First-principles data

r2SCAN meta-GGA predicts that the (10-10) facet of ZrBaO3 (R-3c) (6.8 Å thick layer) has an ionisation energy of 5.7 eV.

r2SCAN meta-GGA predicts that the (11-20) facet of InAgSeTe (R3m) (8.9 Å thick layer) has an ionisation energy of 5.3 eV.

r2SCAN meta-GGA predicts that the (010) facet of Ga4InPAs4 (Imm2) (4.0 Å thick layer) has an ionisation energy of 5.3 eV.

r2SCAN+rVV10 predicts that the (11-20) facet of MnNaCs2H6 (P-3m1) (6.2 Å thick layer) has an ionisation energy of 1.8 eV.

r2SCAN meta-GGA predicts that the (010) surface of Bi3PS3 (P21/m) (8.1 Å film) has an ionisation energy of 5.1 eV.

TASK gives a sheet of SbAsTe3 (Pnma) (thickness of 3 layers) an ionisation energy of 4.7 eV.

DFT (PBEsol) gives the (11-20) surface of MgBiO3 (R-3) (11.1 Å film) an ionisation energy of 5.9 eV.

DFT (PBEsol) gives the (001) facet of RuGdO4 (P21/c) (3.6 Å thick layer) (remark: not the ground state) an ionisation energy of 4.6 eV.

HSEsol gives the (11-20) facet of Hg2Cd3Se5 (R3m) (6.5 Å thick layer) an ionisation energy of 6.0 eV.

r2SCAN meta-GGA gives the (001) facet of ScAsSe (Pnma) (9.0 Å thick layer) an ionisation energy of 5.0 eV.

MVS gives the (110) facet of CaBa2SeO6 (Fm-3m) (11.5 Å thick layer) an ionisation energy of 5.2 eV.

DFT (PBEsol) predicts that the (010) facet of HoNa3Cl6 (P21/c) (7.2 Å thick layer) has an ionisation energy of 6.4 eV.

optB86b-vdW gives the (110) facet of full-Heusler AuBa2Sb (14.3 Å thick layer) an ionisation energy of 3.3 eV.

rVV10 predicts that a sheet of InTe (R-3m) (3 layers) has an ionisation energy of 5.0 eV.

r2SCAN+rVV10 gives the (110) facet of beta-Co2P2O7 (5.0 Å thick layer) an ionisation energy of 6.4 eV.

PBEsol+U predicts that a (010) film of MgHgS2 (about 9 Å thick (on the ordered crystal's own axes), with Zn for the outermost Hg) has an ionisation energy of 6.1 eV.

TPSS gives the (100) facet of MgCs2Cl4 (I4/mmm) (10.1 Å thick layer) an ionisation energy of 5.7 eV.

optPBE-vdW predicts that the (100) facet of Hg5Se3Te2 (Imm2) (8.9 Å thick layer) (remark: doubtful: the cells may differ in a second way, such as a distortion that only some of them made, so their differences needn't come from the stated change) has an ionisation energy of 5.3 eV.

DFT-LDA gives a sheet of MoWSSe3 (P21/m) (thickness of 2 layers) an ionisation energy of 4.9 eV.

HSE06 hybrid DFT gives the (001) facet of ZrLu2O5 (Cmcm) (5.4 Å thick layer) an ionisation energy of 5.2 eV.

HISS predicts that the (110) surface of FrInO2 (I-42d) (15.7 Å film) has an ionisation energy of 5.8 eV.

DFT-LDA predicts that a sheet of PtSn2ZrSe8 (C2) (thickness of 2 layers) has an ionisation energy of 6.1 eV.

LAK predicts that a sheet of SnSSe (P63mc) (3 layers) (remark: doubtful) has an ionisation energy of 6.8 eV.

r2SCAN+rVV10 predicts that neutral Va_S (next to 1 Mo and 2 Nb) in a sheet of NbMoVS6 (periodic cell with 27 atoms) (remark: doubtful) has an ionisation energy of 6.1 eV.

DFT (PBEsol) gives the (010) surface of Y4AlCl5 (C2/m) (3.7 Å film) an ionisation energy of 3.1 eV.

DFT (PBEsol) gives the (010) facet of V2BaO6 (C2/m) (7.5 Å thick layer) an ionisation energy of 6.7 eV.

DFT (PBEsol) gives the (110) facet of AgScFr2Cl6 (Fm-3m) (7.3 Å thick layer) an ionisation energy of 6.6 eV.

DFT (PBEsol) predicts that the (010) facet of Sn2CaRb2Se4 (C2/m) (8.3 Å thick layer) has an ionisation energy of 4.3 eV.

DFT (PBEsol) gives the (010) facet of ZnCdMgS3 (Imm2) (7.9 Å thick layer) an ionisation energy of 6.1 eV.

HSEsol+SOC gives a sheet of BiSb2GaSe6 (Cm) (thickness of 2 layers) (remark: doubtful) an ionisation energy of 5.9 eV.

HISS gives a sheet of low-temperature CrI3 (1-layer-thick film) an ionisation energy of 6.7 eV.

DFT (PBEsol) predicts that the (010) facet of Tl2Te3 (C2/c) (12.9 Å thick layer) has an ionisation energy of 4.6 eV.